When an atomically thin sheet of GeSSe (+3% biaxial strain in its plane) is calculated with MACE-MPA-0 (machine-learned potential) (remark: without LO-TO splitting), the top zone-centre optical mode is 286 cm^-1.
When tetragonal Pt<sub>2</sub>CuAl (space group P4/mmm, no. 123) (+2.4% uniaxial strain along [001]) is calculated with PBEsol (remark: without LO-TO splitting), the top zone-centre optical mode is 257 cm^-1.
We ran PET-OMAD-S (machine-learned potential) on an atomically thin sheet of BiI<sub>3</sub> (remark: without LO-TO splitting) and found that its top zone-centre optical mode is 142 cm^-1.
We ran PET-OMat-S (machine-learned potential) on tetragonal Pt<sub>3</sub>Ni<sub>3</sub>Sn<sub>2</sub> (space group P-4m2, no. 115) (remark: without LO-TO splitting) and found that its top zone-centre optical mode is 205 cm^-1.
When tetragonal Pb<sub>2</sub>TiSnO<sub>6</sub> (space group P4mm, no. 99) is calculated with MACE-MPA-0 (machine-learned potential) (remark: without LO-TO splitting), the top zone-centre optical mode is 740 cm^-1.
We ran PBE on L12 ScAl<sub>3</sub> (remark: without LO-TO splitting) and found that its top zone-centre optical mode is 329 cm^-1.
When Zr2N2S (space group P63/mmc) is calculated with PBEsol (remark: without LO-TO splitting), the top zone-centre optical mode is 630 cm^-1.
We ran PBEsol on tetragonal Sr<sub>2</sub>ZnN<sub>2</sub> (space group I4/mmm, no. 139) (+1% biaxial strain in the (001) plane) (remark: without LO-TO splitting) and found that its top zone-centre optical mode is 667 cm^-1.